First-principles data

A surface Al atom (bonded to 6 Ni and 2 Al, and to O of the adsorbate; 0.2 Å above the adsorbate-free surface's top heavy atom) beside intact adsorbed MeOH on pristine NiAl(110) (coverage 1.08 per nm²) was studied in r2SCAN on r2SCAN+rVV10 geometries, where its Bader effective charge of aluminum in the ground state equals 1.76 e and its net Bader charge of the core-ionized aluminum atom, core-hole charge included equals 0.33 e.
Interstitial Al diffusion in tantalum nitride [P-6m2] was studied in r²SCAN, where its Bader charge on Al in the most stable configuration equals 1.54 e, its local magnetic moment on Al in the most stable configuration equals 0.0 μB, its relaxation volume Ω_rel of the lowest-energy state equals 15.0 Å³ and its shortest Al-N distance in the lowest-energy state equals 1.80 Å.
Within r²SCAN, Zr on Al's site in wurtzite AlN [P63mc] (charge +1, atom: Al with 4 N at 1.88 to 1.96 Å, 4.9 Å from the defect) is found to have a ground-state partial charge on aluminum from Bader analysis of 2.40 e and a defect-induced change in the Bader charge on aluminum of 0.00 e.
Within r²SCAN, Al_N in titanium nitride [Fm-3m] is found to have a QTAIM atomic charge q(Al) of -0.16 e, a μ(Al) of 0.0 μB, a V_rel of 13.0 Å³ and a nearest Al–Ti separation of 2.30 Å.
Si on Al's site next to a vacancy of O in alpha-Al2O3 [R-3c] (charge -1, atom: Al with 5 O at 1.87 to 2.07 Å and 1 Si at 2.34 Å, 2.0 Å from the defect) was studied in r²SCAN, where its ground-state partial charge on aluminum from Bader analysis equals 2.37 e and its defect-induced change in the Bader charge on aluminum equals -0.14 e.
Within r2SCAN on r2SCAN+rVV10 geometries, an Al atom (bonded to 3 C, and to 3 Mo of the surface) of intact adsorbed AlEt3 on bare Mo(110) (coverage 0.89 per nm²) (remark: at best metastable, as a reacted form is lower) is found to have a Bader effective charge of aluminum in the ground state of 2.12 e, a net Bader charge of the core-ionized aluminum atom, core-hole charge included of 1.45 e and a gain in QTAIM electron population of the adsorbate due to the core hole (exaggerates the charge transfer) of 1.27.
Al on Si's site next to a vacancy of O in Si2N2O [Cmc21] (charge +1, atom: Al with 3 N at 1.75 to 1.76 Å, part of the defect) was studied in r²SCAN (remark: the vacancy's electrons may be shared out unevenly), where its ground-state partial charge on aluminum from Bader analysis equals 2.37 e.
one Al atom on free-standing pristine monolayer 1H-MoS2, at 4% biaxial tension (where it lands) was studied in r2SCAN+rVV10, where its Bader effective charge of Al, positive for electron loss equals 1.02 e, its closest Al–S distance equals 2.58 Å and its closest Al–Mo distance equals 3.22 Å.